Calculated properties

Task: estimate the DD-r2SCAN result for a substitutional indium impurity in diamond (C) (N↑ − N↓ equivalent to 1 μB at q = 0 and 0 μB at q = -1).
Answer: mass-weighted displacement ΔQ between the charge states (0/-1) 0.48 amu^½ Å and largest displacement of an atom between the charge states (0/-1) 0.03 Å

Task: estimate the HSE06 hybrid DFT result for a nitrogen self-interstitial paired with a nitrogen self-interstitial in wurtzite AlN (P63mc) (charge -1, spin 1/2, about C1 symmetry, nucleus: Al with 5 N at 1.93 to 2.04 Å, 2.04 Å from the atom with the most spin) (remark: the isotropic part lacks core polarization).
Answer: principal ²⁷Al hyperfine value (smallest in size) -0.53 MHz, principal ²⁷Al hyperfine value (middle in size) -11.8 MHz and principal ²⁷Al hyperfine value (largest in size) -12.1 MHz

Q: What does HISS + transition-state theory with r2SCAN prefactors give for O vacancy in amorphous In–Zn–O with a cation ratio In:Zn of 1:2 (mean across sites) (remark: a learned potential made the glass; not checked against measurements)?
A: The log10 of the lowest-barrier hop's rate per second (charge +2, the vacancy moves, at 100 °C) is 5.7, the log10 of the lowest-barrier hop's rate per second (charge +2, the vacancy moves, at 250 °C) is 7.9 and the log10 of the lowest-barrier hop's rate per second (charge +2, the vacancy moves, at 400 °C) is 9.0.

Q: What does HSE06 ΔSCF on r2SCAN+rVV10 geometries give for an O atom (bonded to C and Al; accepting an H bond from O; one of 3 alike) of intact adsorbed Al(OiPr)3 on surface-hydroxylated (0001) α-Al2O3 (areal density of bridging OH = 15.3 nm⁻²) (surface concentration Γ = 0.73 nm⁻²) (remark: its lab check passed, but had no case like this)?
A: The core-level O 1s binding energy (from the vacuum level of the adsorbate-free surface, calibrated to one measured line) is 535.51 eV and the core-level O 1s binding-energy shift (relative to the substrate's own line) is 1.35 eV.